First-principles data

[r²SCAN+rVV10] Co2 adsorbed on single-layer 1T-PtSe2, unreacted with the surface (remark: this method missed its lab check; rests on an intact structure that is metastable against reacting with the surface): energy of the heaped or upright form less the flat-lying form = 0.59 eV
[r²SCAN+rVV10] Zn_3 on clean AlN(10-10), unreacted with the surface (remark: this method missed its lab check; the flat form isn't level): energy of the heaped or upright form less the flat-lying form = 0.37 eV
[DFT (PBEsol)] 4-atom Pt cluster on the Ir(111) surface, unreacted with the surface (remark: the same calculation in r2SCAN+rVV10 missed its lab check; a larger cell may hold a lower, longer shape): energy of the heaped or upright form less the flat-lying form = 0.91 eV
[rev-vdW-DF2] Cu_5 on monolayer h-BN, unreacted with the surface (remark: the same calculation in r2SCAN+rVV10 missed its lab check; the flat form may be barely stable, or a saddle; the flat form isn't level): energy of the heaped or upright form less the flat-lying form = -0.22 eV
[RPBE] 3-atom Au cluster on bare β-Mo2N(001), unreacted with the surface (remark: the same calculation in r2SCAN+rVV10 missed its lab check; the program warned about an electronic state; the flat form isn't level): energy of the heaped or upright form less the flat-lying form = 1.95 eV
[DFT (PBEsol)] Al_6/NH-TiN(111) (full NH layer on the next N sites), unreacted with the surface (remark: the same calculation in r2SCAN+rVV10 missed its lab check; an idealized termination): energy of the heaped or upright form less the flat-lying form = -1.60 eV
[r²SCAN+rVV10] 3-atom W cluster on bare WC(0001), ending in W, unreacted with the surface (remark: this method missed its lab check): energy of the heaped or upright form less the flat-lying form = 3.52 eV
[DFT (PBEsol)] 4-atom Ti cluster on the Cu(100) surface, unreacted with the surface (remark: the same calculation in r2SCAN+rVV10 missed its lab check; its magnetic state differs between methods): energy of the heaped or upright form less the flat-lying form = 1.22 eV
[DFT (PBEsol)] Ru_5 on clean TaC(100), unreacted with the surface (remark: the same calculation in r2SCAN+rVV10 missed its lab check): energy of the heaped or upright form less the flat-lying form = -0.01 eV
[HSE06+D3(BJ)//r²SCAN+rVV10] Pt_6 cluster on monolayer WS2, unreacted with the surface (remark: the same calculation in r2SCAN+rVV10 missed its lab check; the program warned about an electronic state): energy of the heaped or upright form less the flat-lying form = -1.20 eV
[r²SCAN+rVV10] Ta_4 on hydroxylated α-Al2O3(0001) (15.3 bridging OH nm⁻²), unreacted with the surface (remark: this method missed its lab check; rests on an intact structure that is metastable against reacting with the surface; the flat form isn't level): energy of the heaped or upright form less the flat-lying form = -0.60 eV
[rev-vdW-DF2] Ti_2 cluster on monolayer MoS2, unreacted with the surface (remark: the same calculation in r2SCAN+rVV10 missed its lab check; rests on an intact structure that is metastable against reacting with the surface): energy of the heaped or upright form less the flat-lying form = 1.96 eV
[DFT (PBEsol)] adsorbed ruthenium cluster of 5 atoms on the clean Ta-terminated θ-TaN(0001) surface, unreacted with the surface (remark: the same calculation in r2SCAN+rVV10 missed its lab check; a larger cell may hold a lower, longer shape): energy of the heaped or upright form less the flat-lying form = 3.28 eV
[r²SCAN+rVV10] 6-atom W cluster on the Ti(0001) surface, unreacted with the surface (remark: this method missed its lab check; rests on an intact structure that is metastable against reacting with the surface; the slab's magnetism may be an artefact): energy of the heaped or upright form less the flat-lying form = 0.37 eV
[r²SCAN+rVV10] a 5-atom Au cluster on bare GaN(10-10), unreacted with the surface (remark: this method missed its lab check; a larger cell may hold a lower, longer shape; the flat form isn't level): energy of the heaped or upright form less the flat-lying form = -0.35 eV
[r²SCAN+rVV10] 6-atom rhodium cluster adsorbed on the α-cristobalite SiO2(101) surface bearing 2.4 trimethylsiloxy and 2.4 OH groups per nm², unreacted with the surface (remark: this method missed its lab check; may include a change of the surface itself; an atom lies within the surface; the flat form isn't level): energy of the heaped or upright form less the flat-lying form = -2.13 eV
[DFT (PBEsol)] 4-atom Mo cluster on the β-Si3N4(10-10) surface terminated by 4.5 NH2 and 4.5 NH per nm², unreacted with the surface (remark: the same calculation in r2SCAN+rVV10 missed its lab check; may include a change of the surface itself; rests on an intact structure that is metastable against reacting with the surface): energy of the heaped or upright form less the flat-lying form = -0.53 eV
[rev-vdW-DF2] cluster of 4 Ti atoms on adsorbate-free Si(100) in the p(2×2) buckled-dimer reconstruction, unreacted with the surface (remark: the same calculation in r2SCAN+rVV10 missed its lab check; may include a change of the surface itself; an atom lies within the surface; a much lower form may have been missed; the flat form isn't level): energy of the heaped or upright form less the flat-lying form = 1.25 eV
[DFT (PBEsol)] a 3-atom Pt cluster on Al(111), unreacted with the surface (remark: the same calculation in r2SCAN+rVV10 missed its lab check): energy of the heaped or upright form less the flat-lying form = 2.82 eV
[DFT (PBEsol)] Ni_5 cluster on monolayer WSe2, unreacted with the surface (remark: the same calculation in r2SCAN+rVV10 missed its lab check; rests on an intact structure that is metastable against reacting with the surface; the flat form isn't level): energy of the heaped or upright form less the flat-lying form = -0.69 eV
[DFT (PBEsol)] Ru_6 cluster on graphene, unreacted with the surface (remark: the same calculation in r2SCAN+rVV10 missed its lab check): energy of the heaped or upright form less the flat-lying form = -2.13 eV
[RPBE] a 4-atom Al cluster on Co(0001), unreacted with the surface (remark: the same calculation in r2SCAN+rVV10 missed its lab check; a larger cell may hold a lower, longer shape): energy of the heaped or upright form less the flat-lying form = 0.85 eV
[DFT (PBEsol)] 5-atom Ta cluster on the Ru(0001) surface, unreacted with the surface (remark: the same calculation in r2SCAN+rVV10 missed its lab check): energy of the heaped or upright form less the flat-lying form = 1.38 eV
[r²SCAN+rVV10] Au2 cluster adsorbed on the clean (-111) surface of monoclinic HfO2, unreacted with the surface (remark: this method missed its lab check): energy of the heaped or upright form less the flat-lying form = 0.79 eV